Q: What does rev-vdW-DF2 give for Ir(CH₃C(O)CC(CH₃)O)(C₂H₄)₂(ads) on Ir(211)?
A: The d_min(Ir_ads-Ir_surf) is 2.66 Å, the nearest-neighbour C_ads–Ir_surf distance is 2.11 Å, the nearest-neighbour H_ads–Ir_surf distance is 1.89 Å, the nearest-neighbour O_ads–Ir_surf distance is 2.04 Å, the length of the longest Ir-C bond within the adsorbed species is 2.18 Å and the longest carbon-carbon bond length in the adsorbate is 1.51 Å.